Computed values

Calculations on the gas-phase ion-pair formation e⁻ + SnCl2(OiPr) → SnCl2⁻ + OiPr⁺ (rearranged) + e⁻ with PBE0-D3(BJ)//ωB97X-D3(BJ) (remark: not checked against measurements) yield a thermochemical reaction threshold ΔE(0 K) of 5.39 eV.